Task: estimate the GGA-PBE result for Ag2SrAs2 (I4/mmm).
Answer: average volume per atom 22.8 Å3/atom

Task: estimate the GGA-PBE result for NbLi2SbO6 (R3) (on the lattice of Li2NbBiO6).
Answer: nearest-neighbor distance averaged over all atoms 2.019 Å and ⟨d⟩ from the Sb site to its 6 NNs 2.039 Å

Task: estimate the PBE+D3(BJ) result for SbSeS (C2/m).
Answer: average volume per atom 24.1 Å3/atom

Q: What does GGA-PBEsol give for ordered CoGe0.25Si0.75 (R3)?
A: The formation energy from the elements is -0.59 eV/atom.

Q: What does GGA-PBE give for Pd4Pt2GeSi2 (Amm2) (-1.6% uniaxial strain along [001])?
A: The lattice parameter along the a axis is 3.639 Å, the b-axis lattice constant is 11.12 Å, the lattice parameter c is 6.663 Å, the D_calc is 11.64 g/cm^3, the nearest-neighbor distance averaged over all atoms is 2.476 Å and the d_min(Pt–first shell) is 2.377 Å.

Q: What does GGA-PBEsol give for orthorhombic lithium manganese(III) oxide?
A: The total magnetic moment per atom is 0.00 μ_B/atom.

Q: What does GGA-PBE give for cubic CsCdCl3 (Pm-3m) (-1.5% biaxial strain in the (001) plane)?
A: The ΔE vs. the undeformed cell is 2.546 meV atom⁻¹ and the half-trace of the in-plane stress tensor (compression negative) is -0.932 GPa.

Q: What does SevenNet-0+D3(BJ) (machine-learned potential) give for Si3CO8 (C2)?
A: The formation energy from the elements is -2.35 eV/atom.

Q: What does GGA-PBEsol give for Cd2Ca (I4/mmm)?
A: The D_calc is 6.020 g/cm^3, the nearest-neighbor distance averaged over all atoms is 3.069 Å, the lattice parameter along the a axis is 3.620 Å, the lattice parameter c is 11.15 Å and the ⟨d⟩ from the Cd site to its 13 NNs is 3.306 Å.

Q: What does GGA-PBEsol give for LuYO3 (P3m1)?
A: The conduction-band effective mass is 0.80 m₀.

Q: What does SCAN give for WNbTa2C4 (P-6m2)?
A: The density of states N(E) averaged over approximately E_F ± 0.2 eV is 0.619 states/eV per atom.

Task: estimate the SCAN result for Ge2ZrTiO6 (Amm2).
Answer: theoretical min. direct gap 2.784 eV

Task: estimate the GGA-PBE result for GaYSc2As4 (Pmmm) (at 5 GPa).
Answer: theoretical electronic band gap 0.00 eV

Q: What does GGA-PBEsol give for Ni2CoFe (R3m) (at 1.5 GPa)?
A: The ΔV/V is -0.683 %.

Q: What does LDA give for magnesium metasilicate (C2/m) (+2% biaxial strain in the (001) plane)?
A: The conduction-band effective mass is 0.38 m₀.

Q: What does GGA-PBEsol give for ScNbSi2 (Pmn21) (+2.4% biaxial strain in the (010) plane)?
A: The ΔE vs. the undeformed cell is 15.41 meV atom⁻¹ and the half-trace of the in-plane stress tensor (compression negative) is 6.346 GPa.

Task: estimate the GGA-PBE result for AlTa3C2 MAX phase (+1% uniaxial strain along [1-100]).
Answer: average transverse strain -0.230 %

Task: estimate the PBE+U result for La2TiBiO6 (R3) (at 2 GPa).
Answer: total magnetic moment per atom 0.10 μ_B/atom

Task: estimate the GGA-PBEsol result for PtRh (R-3m) (-4.5% biaxial strain in the (10-10) plane, other dimensions held).
Answer: density of states N(E) averaged over approximately E_F ± 0.2 eV 1.409 states/eV per atom, average electron speed at the Fermi level 4.963 10⁵ m/s, ΔE vs. the undeformed cell 142.6 meV atom⁻¹ and half-trace of the in-plane stress tensor (compression negative) -40.53 GPa

Q: What does PW91 give for ordered Mg0.5Hg0.5Se0.25Te0.75 (Pmm2) (remark: doubtful: it includes the strain energy of another functional's geometry)?
A: The formation energy from the elements is -0.59 eV/atom.

Q: What does GGA-PBEsol give for ZrHf5N6 (P-3m1) (remark: doubtful: it includes the strain energy of another functional's geometry)?
A: The formation energy from the elements is -2.07 eV/atom.

Task: estimate the GGA-PBEsol result for NaHNb2O6 (R3).
Answer: conduction-band effective mass 1.14 m₀

Task: estimate the GGA-PBEsol result for bcc titanium (remark: doubtful: the cell is unstable against strain in DFT).
Answer: elastic constant C11 100.9 GPa, elastic constant C12 119.3 GPa and elastic constant C44 38.97 GPa

Task: estimate the GGA-PBEsol result for AlTi3Ni4 (Im-3m).
Answer: density of states N(E) averaged over approximately E_F ± 0.2 eV 1.155 states/eV per atom